| compound | symmetry | system | theory | result | observed |
|---|---|---|---|---|---|
| γ-ZrH | P42/mmc | - | rSCAN | density of states within about 0.2 eV of the Fermi level 0.447 states/eV per atom | - |
| ordered Sc0.4In0.4Al0.2N | R3m | R3m order with 12% unlike pairs | PBEsol | electron effective mass 0.60 electron masses | - |
| Ta2Au2C | R-3m | - | HSE06 | elastic constant C33 306.3 GPa; elastic constant C44 76.73 GPa; Poisson's ratio (Hill average) 0.362; longitudinal speed of sound in a polycrystal 4.127 km/s; transverse speed of sound in a polycrystal 1.921 km/s; elastic Debye temperature 259.1 K | - |
| KTlCdSnSe4 | I222 | - | PBEsol | shear modulus (Hill average) 13.85 GPa; Young's modulus (Hill average) 35.29 GPa; Poisson's ratio (Hill average) 0.274; longitudinal speed of sound in a polycrystal 2.720 km/s; transverse speed of sound in a polycrystal 1.518 km/s | - |
| TiAu3 | Pmmn | - | LDA | density of states within about 0.2 eV of the Fermi level 0.668 states/eV per atom | - |
| HfTa2AlC4 | P1 | - | r2SCAN | density of states within about 0.4 eV of the Fermi level 0.163 states/eV per atom; energy relative to the C2/m order -5.661 meV/atom | - |
| ordered BaGeAs0.5P1.5 | C2 | - | HSE06 | volume 26.5 Å³ per atom | - |
| ordered In0.4Sc0.2Al0.4N | I-4m2 | on the lattice of In2GaAl2N5 | r2SCAN+rVV10 | hole mass (harmonic mean over directions) 0.866 m_e | - |
| Sc3RhGaAl2SnGe | Pm | - | r2SCAN+rVV10 | density of states within about 0.4 eV of the Fermi level 0.336 states/eV per atom | - |
| CuGaTe2 | Pm | -0.8% biaxial strain in the (001) plane | rev-vdW-DF2 | theoretical band gap 0.00 eV | unstrained CuGaTe2 (chalcopyrite, I-42d): band gap = 1.23 eV |
| MnAu2Ag6 | P-1 | - | HISS | magnetic moment 0.52 μB per atom | - |
| ZrMoSe4 | Cm | on the lattice of TiMoSe4 | r2SCAN+SOC | density of states within about 0.2 eV of the Fermi level 0.410 states/eV per atom | - |